Calculated properties

## KSe3 (space group C2)
r2SCAN and r2SCAN+rVV10 results
highest polar longitudinal frequency: 261 cm-1